DFT results

Formula	Method	Remark	Cahill minimum lattice thermal conductivity at 300 K [W m-1 K-1]	High-temperature minimum thermal conductivity (Cahill model) [W m-1 K-1]	Speed of sound (longitudinal) [km/s]	Shear wave velocity [km/s]
amorphous Hf61La31Zr8 oxide	r²SCAN+rVV10	a learned potential made the glass	0.83	0.90	4.52	2.39
amorphous Hf35Ti34Sc31 oxide	r²SCAN+rVV10	a learned potential made the glass	1.1	1.2	5.64	2.90
amorphous silicon aluminum oxide (Al/(Si+Al) = 0.42)	r²SCAN+rVV10	a learned potential made the glass	1.1	1.3	6.23	3.69
amorphous Ge24Sb13Te63	r²SCAN+rVV10	a learned potential made the glass; its conductivities tend to be high	0.25	0.26	2.31	1.23
amorphous Al61Mg17P14Si8 oxide	r²SCAN+rVV10	a learned potential made the glass	1.3	1.7	7.15	3.98
amorphous Hf36Al33Si31 oxide	r²SCAN+rVV10	a learned potential made the glass	1.0	1.1	5.29	2.85
amorphous silicon aluminum hafnium oxide (Al/(Si+Al+Hf) = 0.29, Hf/(Si+Al+Hf) = 0.21)	r²SCAN+rVV10	a learned potential made the glass	1.1	1.2	5.58	3.24
amorphous HfLaSrON (23.4 at.% Hf, 12.7 at.% La, 3.6 at.% Sr, 42.2 at.% O and 18.1 at.% N)	r²SCAN+rVV10	a learned potential made the glass	0.75	0.82	4.44	2.27
amorphous Ge25Se38Te37	r²SCAN+rVV10	a learned potential made the glass; its conductivities tend to be high	0.24	0.24	2.10	1.16
amorphous Si-Ti-O (cation ratio Si:Ti = 88:12)	r²SCAN+rVV10	a learned potential made the glass; the cells have voids	1.0	1.2	5.81	3.42
amorphous Hf53W28Ge12Ti7 oxide	r²SCAN+rVV10	a learned potential made the glass; the cells have voids	0.73	0.77	3.84	2.15
amorphous Hf82Lu18 oxide	r²SCAN+rVV10	a learned potential made the glass	0.90	1.0	4.74	2.46
amorphous aluminum barium hafnium strontium oxide (Ba/(Al+Ba+Hf+Sr) = 0.22, Hf/(Al+Ba+Hf+Sr) = 0.13, Sr/(Al+Ba+Hf+Sr) = 0.12)	r²SCAN+rVV10	a learned potential made the glass	0.81	0.89	4.70	2.43
amorphous Zr-Si-Hf-O (cation ratio Zr:Si:Hf = 51:35:14)	r²SCAN+rVV10	a learned potential made the glass	1.0	1.1	5.35	2.89
amorphous hafnium tantalum aluminum scandium oxide (Ta/(Hf+Ta+Al+Sc) = 0.29, Al/(Hf+Ta+Al+Sc) = 0.22, Sc/(Hf+Ta+Al+Sc) = 0.05)	r²SCAN+rVV10	a learned potential made the glass	0.94	1.0	4.74	2.58
amorphous Se-As-Ge (17 at.% As and 10 at.% Ge, balance Se)	r²SCAN+rVV10	a learned potential made the glass; its conductivities tend to be high	0.24	0.24	2.06	1.08